DFT results

[PET-OMat-S (machine-learned potential)] AlCu (space group R-3m), neutral Al vacancy, 32-atom cell, Cu-rich: defect formation enthalpy ΔH_f = 0.89 eV